First-principles data

## gas-phase dissociative ionization e⁻ + Cu(thd)2 → Cu(thd) + thd⁺ (rearranged) + 2 e⁻, thd: 2,2,6,6-tetramethyl-3,5-heptanedionato
ωB97M-V//ωB97X-D3(BJ) results
remark: not checked against measurements
thermochemical onset at 0 K: 9.28 eV